## SrCuAs [P63/mmc]
r2SCAN+rVV10 results
E_f: -0.95 eV per atom

## CsVOS2 [C2/m]
GGA-PBE results
E_f: -1.41 eV per atom

## CaAuSb [P63mc]
GGA-PBE results
E_f: -0.82 eV per atom

## NaAl(CO3)2 [R-3]
r2SCAN meta-GGA results
E_f: -2.09 eV per atom

## LiVH3 [R-3c]
r2SCAN meta-GGA results
E_f: -0.34 eV per atom

## BC8N [R3m]
r2SCANh results
E_f: -0.10 eV per atom

## Al(OH)F2 [C2/m]
r2SCAN meta-GGA results
E_f: -2.92 eV per atom

## kosmochlor (NaCrSi2O6)
r2SCAN meta-GGA results
E_f: -2.77 eV per atom

## HfFe6Ga6 [C2/m]
r2SCAN meta-GGA results
E_f: -0.23 eV per atom

## Ra2AcAsO6 [Fm-3m]
r2SCANh results
E_f: -2.65 eV per atom

## CuTaS3 [P21/m]
r2SCAN meta-GGA results
E_f: -0.90 eV per atom

## ZnNiMnO4 [Imma]
r2SCAN+U results
E_f: -1.69 eV per atom